Within r2SCAN+rVV10 on rescaled r2SCAN geometries, I trapped at a vacancy of Al in TiAlN2 (space group I41/amd) (remark: not checked against measurements; the small cell strains the interstitial, raising its energy; the lone vacancy reconstructs, with one Ti atom moved from its own site to a site of Al) is found to have a base-10 logarithm of the number of vacancies per host atom needed to bind half of the iodine atoms at 100 °C of -57.0, a base-10 logarithm of the number of vacancies per host atom needed to bind half of the iodine atoms at 400 °C of -31.6 and a base-10 logarithm of the number of vacancies per host atom needed to bind half of the iodine atoms at 800 °C of -19.8.